* rhombohedral Sb2Te3 (No. 166), Mg_i defect: r2SCAN+rVV10 with HSE06 band edges (remark: a further charge may be stable; a lower state may be missing; this method missed its lab check) q_max (stable charge states) 2 e, lowest thermodynamically stable charge state 0.00 e
* 4H-SiC (No. 186), Zn_C defect, lattice site of multiplicity 2 and Wyckoff letter b, bonded to 4 Si, bond lengths averaging 1.88 Å: r2SCAN with HSE06 band edges (remark: a further charge may be stable; a charge may not be stable) q_max (stable charge states) 4 e, lowest thermodynamically stable charge state -2 e
* GaN, Co_i defect: HSE06 (remark: a lower state may be missing; a further charge may be stable; this method missed its lab check) q_max (stable charge states) 2 e, lowest thermodynamically stable charge state 0.00 e
* orthorhombic ordered Hf0.5Zr0.5O2 (No. 65), B_O defect, Wyckoff 4j, CN = 2 (Hf) + 1 (Zr), ⟨d⟩ = 2.10 Å: r2SCAN with HSE06 band edges (remark: a further charge may be stable) q_max (stable charge states) 5 e, lowest thermodynamically stable charge state -3 e
* B4C (Cm), Cl on C's site, on the 2a site with 4 B neighbours at a mean 1.56 Å: DD-RSH-CAM q_max (stable charge states) 3 e
* 2H-WSe2, Ru_W defect: HSE06 q_max (stable charge states) 1 e
* In3AlAs4 (P-43m), Mg on In's site, an ordered alloy: r2SCAN+rVV10 with HSE06 band edges (remark: this method missed its lab check) q_max (stable charge states) 0.00 e, lowest thermodynamically stable charge state -1 e
* AlSb, C_Sb defect: r2SCAN+rVV10 with HSE06 band edges (remark: this method missed its lab check) q_max (stable charge states) 0.00 e, lowest thermodynamically stable charge state -1 e
* α-SnO (No. 129), Y_Sn defect: HSE06 (remark: a further charge may be stable; this method missed its lab check) q_max (stable charge states) 1 e, lowest thermodynamically stable charge state 0.00 e
* C (Fd-3m), Be on C's site: r2SCAN with HSE06 band edges q_max (stable charge states) 1 e, lowest thermodynamically stable charge state -2 e
* MgO (Fm-3m), Rh on Mg's site: r2SCAN with HSE06 band edges (remark: a charge may not be stable; the carriers may be the host's own) q_max (stable charge states) 3 e
* zinc-blende InSb (F-43m), interstitial F: r2SCAN+rVV10 with HSE06 band edges (remark: a lower state may be missing; this method missed its lab check) q_max (stable charge states) 0.00 e, lowest thermodynamically stable charge state -1 e
* hexagonal La2O3, Ti_i defect: DD-RSH-CAM (remark: a lower state may be missing; a further charge may be stable; this method missed its lab check) q_max (stable charge states) 4 e, lowest thermodynamically stable charge state -2 e
* tetragonal BaTiO3 (P4mm), Ni on Ba's site: DD-RSH-CAM (remark: the perfect host is probably unstable at 0 K; this method missed its lab check) q_max (stable charge states) 1 e, lowest thermodynamically stable charge state -2 e
* wurtzite CdS (No. 186), Cr_Cd defect: DD-RSH-CAM (remark: this method missed its lab check) q_max (stable charge states) 1 e, lowest thermodynamically stable charge state 0.00 e
* 3R-MoS2, As_Mo defect: DD-RSH-CAM (remark: this method missed its lab check) q_max (stable charge states) 0.00 e